Q: What does PET-OMat-S (machine-learned potential) give for Sn4SbAs2 (I-42m)?
A: The lowest zone-centre optic mode frequency (negative when imaginary) is 25.35 cm-1.